{"formula": "Dy3CuSiS7", "sg": "P63, #173", "xc": "r²SCAN", "highest infrared-active longitudinal optical mode frequency [cm⁻¹]": 574}
{"formula": "Ba2SrAl2P4", "sg": "C2/m, #12", "xc": "r2SCAN and r2SCAN+rVV10", "highest infrared-active longitudinal optical mode frequency [cm⁻¹]": 457}
{"formula": "SnWO4", "sg": "P213", "xc": "r²SCAN", "highest infrared-active longitudinal optical mode frequency [cm⁻¹]": 972}
{"formula": "PrZr2F11", "sg": "Ibam, #72", "xc": "r²SCAN", "highest infrared-active longitudinal optical mode frequency [cm⁻¹]": 648}
{"formula": "CuAlCl4", "sg": "P-42c", "xc": "r²SCAN", "highest infrared-active longitudinal optical mode frequency [cm⁻¹]": 511}
{"formula": "BaSnS3", "sg": "Pnma", "xc": "r2SCAN and r2SCAN+rVV10", "highest infrared-active longitudinal optical mode frequency [cm⁻¹]": 340}
{"formula": "LiClO4·H2O", "sg": "C2/c, #15", "xc": "r²SCAN", "highest infrared-active longitudinal optical mode frequency [cm⁻¹]": 3706}
{"formula": "MnFeO(BO3)", "sg": "Pnma", "xc": "r2SCAN+U and HSE06", "highest infrared-active longitudinal optical mode frequency [cm⁻¹]": 1401}
{"formula": "Na3Li3Fe2F12", "sg": "Ia-3d", "xc": "r2SCAN+U and HSE06", "highest infrared-active longitudinal optical mode frequency [cm⁻¹]": 630}
{"formula": "strontium orthotitanate", "sg": "P21/c, #14", "xc": "r²SCAN", "highest infrared-active longitudinal optical mode frequency [cm⁻¹]": 859}
{"formula": "Li2CdSiS4", "sg": "Pmn21", "xc": "r²SCAN", "highest infrared-active longitudinal optical mode frequency [cm⁻¹]": 565}
{"formula": "La3CoSiS7", "sg": "P63, #173", "xc": "r2SCAN and HSE06", "highest infrared-active longitudinal optical mode frequency [cm⁻¹]": 571}
{"formula": "LiRuF6", "sg": "R-3", "xc": "r2SCAN and HSE06", "highest infrared-active longitudinal optical mode frequency [cm⁻¹]": 729}
{"formula": "Ca2MgIrO6", "sg": "P21/c, #14", "xc": "r2SCAN and HSE06", "highest infrared-active longitudinal optical mode frequency [cm⁻¹]": 762}
{"formula": "CdAlCl4", "sg": "P-1, #2", "xc": "r2SCAN and r2SCAN+rVV10", "highest infrared-active longitudinal optical mode frequency [cm⁻¹]": 536}
{"formula": "Sr6Ta2O11", "sg": "P1, #1", "xc": "r²SCAN", "highest infrared-active longitudinal optical mode frequency [cm⁻¹]": 801}
{"formula": "FeV2O4", "sg": "I41/a, #88", "xc": "r2SCAN+U and HSE06", "highest infrared-active longitudinal optical mode frequency [cm⁻¹]": 705}
{"formula": "RuP3O9", "sg": "P21/c, #14", "xc": "r2SCAN and HSE06", "highest infrared-active longitudinal optical mode frequency [cm⁻¹]": 1317}
{"formula": "chalcopyrite magnesium silicon arsenide", "sg": "I-42d, #122", "xc": "r²SCAN", "highest infrared-active longitudinal optical mode frequency [cm⁻¹]": 415}
{"formula": "SrCr2F6", "sg": "C2/m", "xc": "r2SCAN+U and HSE06", "highest infrared-active longitudinal optical mode frequency [cm⁻¹]": 565}
{"formula": "Ag2SiF8", "sg": "C2/m, #12", "xc": "r2SCAN and HSE06", "highest infrared-active longitudinal optical mode frequency [cm⁻¹]": 828}
{"formula": "PbSe2", "sg": "Pa-3", "xc": "r2SCAN and r2SCAN+rVV10", "highest infrared-active longitudinal optical mode frequency [cm⁻¹]": 129}
{"formula": "Fe2CrTi3(PO4)6", "sg": "P1, #1", "xc": "r2SCAN+U and PBEsol+U", "highest infrared-active longitudinal optical mode frequency [cm⁻¹]": 1252}
{"formula": "CaTi4O9", "sg": "P4/n, #85", "xc": "r²SCAN", "highest infrared-active longitudinal optical mode frequency [cm⁻¹]": 1035}
{"formula": "CaAgVO4", "sg": "Pnma, #62", "xc": "r²SCAN", "highest infrared-active longitudinal optical mode frequency [cm⁻¹]": 914}
{"formula": "SrZnSnSe4", "sg": "Ama2, #40", "xc": "r2SCAN and r2SCAN+rVV10", "highest infrared-active longitudinal optical mode frequency [cm⁻¹]": 274}
{"formula": "V3O5", "sg": "P2/c", "xc": "r2SCAN+U and PBEsol+U", "highest infrared-active longitudinal optical mode frequency [cm⁻¹]": 740}
{"formula": "MgHgSe2", "sg": "I-42d, #122", "xc": "r2SCAN and r2SCAN+rVV10", "highest infrared-active longitudinal optical mode frequency [cm⁻¹]": 314}
{"formula": "MgCdZn2S4", "sg": "I-42m", "xc": "r²SCAN", "highest infrared-active longitudinal optical mode frequency [cm⁻¹]": 401}
{"formula": "LaAu5S4", "sg": "P-1", "xc": "r²SCAN", "highest infrared-active longitudinal optical mode frequency [cm⁻¹]": 355}
{"formula": "HgP2", "sg": "Pna21, #33", "xc": "r²SCAN", "highest infrared-active longitudinal optical mode frequency [cm⁻¹]": 464}
{"formula": "MnCr2TeO8", "sg": "Cmmm", "xc": "r2SCAN+U and HSE06", "highest infrared-active longitudinal optical mode frequency [cm⁻¹]": 834}